With HSE06 on r2SCAN geometries, we obtain for an O atom (bonded to 1 In and 3 Zn; 3.52 Å from the defect) at an O vacancy holding one H (charge -1; as H on metal; the missing O was bonded to 2 In and 2 Zn; nearest metals Zn at 1.9 Å, In at 2.1 Å, Zn at 2.4 Å, In at 2.5 Å and Zn at 2.9 Å) in amorphous In-Zn oxide (In:Zn = 1:2) (remark: such values missed their lab check; a learned potential made the glass; it may ionize in a larger cell; metals trap two of the electrons, and in HSE06 such forms are almost never as stable as charge +1; includes a lasting rearrangement of the glass) a C_Q(¹⁷O) of -1.80 MHz. With DD-PBE0 on HSE06 geometries, we obtain for S on N's site next to Zr on Al's site in wurtzite AlN [P63mc] (charge +1, spin 1/2, about Cs symmetry, nucleus: Al with 4 N at 1.86 to 1.90 Å, 3.23 Å from the atom with the most spin, mean of 2 alike) a spin density integrated over the atom's Voronoi cell of 0.006 electrons. With r²SCAN, we obtain for a pair made of O-site N and Hf-site Al in ferroelectric orthorhombic HfO2 (charge +1, at a 3-fold site of O, C1 symmetry, atom: the defect's N, with 1 O, 1 Al and 1 Hf as neighbours) an on-site force constant along the stiffest axis (all other atoms fixed) of 23.7 eV/Å², an on-site force constant along the intermediate principal axis (all other atoms fixed) of 19.1 eV/Å² and a lowest eigenvalue of the single-atom Hessian (all other atoms frozen) of 7.94 eV/Å². Calculations on Li on Ga's site next to Sn on Ga's site in wurtzite GaN [P63mc] (charge -1, Cs symmetry, local vibrational mode: the 8th highest of 9, in a phonon gap) with r²SCAN (remark: its lab check passed, but had no case like this) yield a harmonic frequency shift on replacing the defect's ⁷Li with ⁶Li of 7.6 cm⁻¹. Calculations on the H interstitial in Ti3SiC2 [P6_3/mmc] (most stable position, H coordination: 2 Ti + 3 Si) with r²SCAN yield a shortest hydrogen-titanium distance of 1.98 angstrom, a shortest hydrogen-silicon distance of 2.04 angstrom and a H offset from the nearest ideal Si position of 1.77 angstrom. Calculations on an As-vacancy defect close to the HfO2-on-GaAs(001) interface (GaAs termination: Ga) (7.6 Å deep in GaAs, measured from interface 1 (upper cation-terminated (001) face of GaAs against HfO2), 4 Ga neighbours) with HSE (remark: one site in one model; shallow levels aren't counted; the defect moves or rebonds away from this site) yield a most stable defect charge state with the Fermi energy at the valence-band maximum of GaAs of 1 e and a q (EF at GaAs CBM) of -3 e. With RPBE at r2SCAN's lattice, we obtain for a pair made of In-site Mo and In-site Al in bixbyite In2O3 (charge +3, C1 symmetry, local vibrational mode: the 3rd highest of 3 found about its light atoms, mostly of atoms other than the defect's Al, in a phonon gap) (remark: its lab check passed, but had no case like this; the structure may be metastable in r2SCAN; further local modes may be missing; may lie within the host's longitudinal optical band) a harmonic wavenumber of 276 cm⁻¹. Calculations on single Mo atom on freestanding 1H-MoSe2 monolayer with two adjacent Se column vacancies (four Se atoms missing) (at the saddle point for penetration through the sheet) with r2SCAN+rVV10 yield a vertical distance from the sheet midplane of 1.33 angstrom and a Hirshfeld magnetic moment of Mo of 0.63 μ_B. Calculations on a pair made of an Al vacancy defect and Al-site C in α-Al2O3 [R-3c] (charge +1, spin 3/2, about C1 symmetry, nucleus: O with 3 Al at 1.87 to 1.94 Å, 9.38 Å from the atom with the most spin, mean of 2 alike) with PBEsol on HSE06 geometries (remark: a state with opposed spins is lower; the ground state is unsure) yield an isotropic part of the ¹⁷O hyperfine tensor of -8.27 MHz, a ¹⁷O dipolar hyperfine coupling T (A∥ = a_iso + 2T) of -28.8 MHz, a nuclear quadrupole coupling constant of ¹⁷O of -8.22 MHz and a spin density integrated over the atom's Voronoi cell of 0.563 electrons. Calculations on Ga-site Ca in zinc-blende GaP (atoms exchanged with reservoirs of the pure elements) with HSE (remark: not checked against measurements) yield a defect formation energy E^f for a mid-gap Fermi level of 0.86 eV, a q minimizing the formation energy E_f(q) at EF = Eg/2 above the VBM of -1 e, a defect formation energy at the valence band maximum (q = +1) of 1.52 eV, a defect formation energy at the valence band maximum (q = 0) of 1.64 eV and a defect formation energy at the valence band maximum (q = -1) of 1.99 eV. With RPBE//r2SCAN+rVV10, we obtain for the removal of one surface atom as CH2(g) on diamond(100)-(2×1), with one H on each dimer atom, after adsorbing 2.0 HCl per nm² (1.01 nm² cell) (remark: not checked against measurements; a rebuilt layer, which a real surface needn't reach; an upper bound) a ΔE_removal at the most favorable site found, with any ligands drawn from the surface of 5.07 eV. With r2SCAN+rVV10, we obtain for a C atom (in C5H4; bonded to H and 2 C, and to Ir of the surface; C-C 1.42 to 1.48 Å, C-surface Ir 2.32 Å; one of 2 alike) of the adsorbed product of the step C5H5* → C5H4* + H* (earlier: Cp is adsorbed alone) on clean (111) surface of iridium (at a coverage of 0.98/nm²) (remark: the product may have lower forms) a C-H bond distance of 1.08 angstrom and a height h above the top non-H atom of the adsorbate-free slab of 2.3 angstrom. With RPBE//r2SCAN+rVV10, we obtain for the reaction Mn* + 2 Cl* + NMe3(g) → Mn vacancy + MnCl2(NMe3)(g) at a top Mn atom (originally bonded to 5 Cl) on MnCl2 (10-14) (surface area of 1.58 nm² per cell) (remark: not checked against measurements) an overall ΔE per removed atom of 0.36 eV. Calculations on the P interstitial in Mg3CdTe4 [P-43m] (alloy with an ordered atomic arrangement) with r2SCAN+rVV10 with HSE06 band edges + a polaron self-interaction correction (remark: a lower state may be missing; spin-orbit coupling matters here, and is left out; a charge may not be stable; the host's gap may be too narrow) yield a (0/-1) level relative to the valence band maximum of 1.55 eV and a (0/-1) level's depth below the conduction band minimum of 1.20 eV. With r²SCAN, we obtain for a Ge dangling bond with mixed back-bonding (two Si, one Ge) near SiO2-covered relaxed Si0.5Ge0.5(001) (0.6 angstroms inside the Si0.5Ge0.5 from interface 2) (remark: one site in one model; one charge is only metastable; the same calculation in HSE06 failed its lab check on Si and SiC) a defect transition level (+1/0) above EV of Si0.5Ge0.5 of -0.52 eV. Calculations on wurtzite ZnS with Cd on 33.3% of the cation sites (stress-free, one quasi-random Zn32Cd16S48 cell) with GGA-PBEsol (remark: not checked against measurements) yield an ε⊥^S (static, E ⊥ c) of 9.06, a static dielectric constant along c at fixed strain of 9.62, a high-frequency dielectric constant perpendicular to the c axis of 6.09 and an optical dielectric constant along the c-axis of 6.22. Calculations on the breaking of the Si-O bond in a cluster model of SiO2, Si(OSiH3)F2-OSiH3, on reaction with OH⁻ in the aqueous phase (plus 2 explicit H2O, etchant conc. 1 M, proceeding associatively) with r2SCAN-D4/SMD//B3LYP-D4 (remark: this method missed its lab check) yield a Gibbs energy of activation at 25 °C taken as the largest increase from the reactants or any preceding minimum of 53.1 kJ mol⁻¹ and a base-10 logarithm of the per-bond Eyring rate in s⁻¹ at 25 °C and an etchant concentration of 1 mol L⁻¹ of 3.5. With RPBE, we obtain for In [I4/mmm] (body-centred tetragonal structure, in shear on (011) along [1-11], other stresses relaxed) (remark: in r2SCAN the structure is unstable, or nearly so, even before it's strained; so low a stress is rough, and there may be a later peak) a shear stress (true) at 19.8% applied shear strain of 0.46 GPa, a shear stress (true) at 20.4% applied shear strain of 0.46 GPa and a shear stress (true) at 21% applied shear strain of 0.45 GPa. With G0W0@r2SCAN + r2SCAN relaxation energies, we obtain for Mg-site Au in sellaite (MgF2) (remark: spin-orbit coupling matters here, and is left out; less sure for a partly filled d or f shell; the host's gap may be too narrow; not converged with the cell's size; not checked against measurements) a (0/-1) level relative to the valence band maximum of 7.38 eV. With rev-vdW-DF2, we obtain for the step in which adsorbed HCOOH and adsorbed Br react to give adsorbed HCOO and adsorbed HBr on W(110) a TS O···H distance (bond cleavage) of 2.54 angstrom, a r(H···Br) of the newly forming bond in the transition structure of 1.46 angstrom, an abs(ν_imag) at the TS, rigid slab of 108 cm⁻¹, a Bader charge on the adsorbate in the transition state (net) of -1.39 e and a ZPE difference between transition state and initial state of -0.14 eV. Calculations on the reaction TaCl5(g) + H2(g) + NH3(g) → TaN(s) + 5 HCl(g) with r2SCAN+rVV10//rev-vdW-DF2 (remark: this method missed its lab check, putting depositions too far uphill) yield a reaction energy (electronic) of 2.31 eV, a ΔrG at 200 °C, pi = 1 bar for every gas of 0.87 eV, a ΔrG at 300 °C, pi = 1 bar for every gas of 0.63 eV and a ΔrG at 400 °C, pi = 1 bar for every gas of 0.39 eV. With HSE06 on r2SCAN geometries, we obtain for an O atom (bonded to 1 In and 3 Ga at 1.86 to 2.55 Å) in In-Ga-Zn oxide (amorphous, 1:4:1 metal atomic ratio) (quenched sample no. 5, free of defects) (remark: such values missed their lab check; a learned potential made the glass) a C_Q(¹⁷O) of 3.98 MHz. Calculations on a single Co adatom on Ta(110) with Ge in a quarter of its top layer with GGA-PBEsol (remark: not checked against measurements; the adatom is metastable, as it's lower once it enters or rearranges the surface; it may sink or react before it hops; probably depends on the cell's size; the clean slab's structure differs between functionals; the added element's arrangement is assumed) yield an activation energy for adatom hopping along the easiest direction of 1.000 eV. Calculations on the bond scission CH3OH(a) → CH3O(a) + H(a) on Mo(321) with an ethylbenzene adlayer of 1.2 molecules/nm² (1.67 nm² cell, PhEt: ethylbenzene) with rev-vdW-DF2 (remark: this method missed its lab check on clean surfaces' barriers; any barrier to entering the layer is left out) yield a transition-state energy relative to the gas-phase reactant of -0.66 eV. Calculations on Ta on Al's site near the interface of amorphous Al2O3 on amorphous InGaZnO4 (0.4 Å into the amorphous Al2O3 from interface 2, at a site bonded to 4 O) with TASK (remark: one site in one model; shallow levels aren't counted; includes a wider rearrangement of the stack) yield a lowest-formation-energy charge state across the whole amorphous InGaZnO4 band gap of 2 e. With HSE, we obtain for an O vacancy near the interface of ZrO2/SiO2 on Si(001) (2.8 Å into the amorphous ZrO2 from interface 3, the second interface of SiO2 with ZrO2, at a site bonded to 4 Zr, Fermi level at the VBM of Si, against O2 molecules) (remark: one site in one model; not checked against measurements) a formation energy, charge state +1 of 5.63 eV and a formation energy, charge state 0 of 6.01 eV. Calculations on the aqueous oxidation of the Si-As bond of SiH2(OH)-AsH2 (a cluster model of arsenic-doped silicon) by H2SO5 (3 further explicit waters, etchant at 1 mol/L, its parts already together, multistep oxidation) with B3LYP-D4/C-PCM (remark: this method missed its lab check; B3LYP-D4 and ωB97M-V disagree, so the saddle may be misplaced) yield a Gibbs free energy increase at 25 °C between the two points that define the ωB97M-V barrier of 47.5 kJ mol⁻¹. Calculations on the reaction in which HF, acting with H3PO4, splits the Si–O bond of Si(CH3)(OH)2–OSi(OH)3 (a cluster model of a low-dielectric-constant organosilicate) in water (with 3 extra water molecules treated explicitly, 1 mol L⁻¹ preassembled etchant, via an associative pathway) with r2SCAN-D4/SMD//B3LYP-D4 (remark: this method missed its lab check) yield a Gibbs energy change ΔG for forming the prereaction complex from the separated reactants at 25 °C of 1.5 kJ mol⁻¹, a ΔG‡(TS1) vs. separated reactants (Si–F formation + H transfer, 25 °C) of 53.0 kJ mol⁻¹, a Gibbs energy of the addition intermediate at 25 °C measured from the isolated reactants of 41.8 kJ mol⁻¹ and a Gibbs free energy change from the separated reactants to the product complex at 25 °C of 4.7 kJ mol⁻¹. Calculations on gaseous Si(CF3) (name: (trifluoromethyl)silicon) with G0W0@ωB97X-D3(BJ)//ωB97X-D3(BJ) (remark: not checked against measurements) yield a vertical ionization energy from occupied level 7 (counted from the HOMO, degenerate levels as one) of 15.7 eV, a vertical ionization energy from occupied level 8 (counted from the HOMO, degenerate levels as one) of 16.7 eV, a vertical ionization energy from occupied level 9 (counted from the HOMO, degenerate levels as one) of 19.8 eV, a vertical ionization energy from occupied level 10 (counted from the HOMO, degenerate levels as one) of 19.9 eV, a vertical ionization energy from occupied level 11 (counted from the HOMO, degenerate levels as one) of 23.3 eV and a vertical ionization energy from occupied level 12 (counted from the HOMO, degenerate levels as one) of 37.9 eV. With r2SCAN+rVV10, we obtain for one CH4 molecule on free-standing monolayer h-BN with a 13-atom hole of the three rings about one B, singly H-terminated at all 9 rim atoms (in its physisorption well on the way in) a largest sheet-atom displacement of 0.71 angstrom and a total spin magnetic moment of 0.00 μ_B. Calculations on SiH2Cl* on Ni/Si-terminated NiSi(111) bearing 1.9 pre-adsorbed N,N′-dimethylacetamidinate (Me-amd) ligands per nm² (1.54 nm² cell, Me-amd: N,N'-dimethylacetamidinate) with rev-vdW-DF2 (remark: this method missed its lab check on clean surfaces; the layer rearranges into a higher form than its reference, and a lower one may exist; the search may have missed a lower arrangement of the layer; the clean surface's cell may differ in width) yield a ΔΔE_ads vs. clean surface (positive = weaker binding) of 0.00 eV. Calculations on an O atom (bonded to 1 Ga and 2 Zn; 3.84 Å from the defect) at interstitial H (charge -1; as H on metal; nearest metals Zn at 1.6 Å, Ga at 1.8 Å, Zn at 2.4 Å, Ga at 3.0 Å and Zn at 3.1 Å) in a-Ga-Zn-O (cation ratio Ga:Zn = 1:1) with LAK on r2SCAN geometries (remark: such values missed their lab check; a learned potential made the glass; usually not the lowest form at this charge; the sign means little, as η is near 1) yield a C_Q(¹⁷O) of -3.40 MHz.